Calculations on a surface Al atom (bonded to 4 O, and to C of the adsorbate; 1.7 Å below the adsorbate-free surface's top heavy atom) beside intact adsorbed 1,3-dimethylimidazol-2-ylidene on a-Al2O3 with OH coverage of 7.2 nm⁻² (coverage 0.90 per nm²) with PBEsol ΔSCF on r²SCAN+rVV10 geometries (remark: one small patch, and a learned potential made the glass; the surface is metastable, as it has a lower form; its calibration, in a metal, may not carry over) yield a BE(Al 2p3/2) relative to E_vac of the surface prior to adsorption (single-line experimental calibration) of 79.29 eV.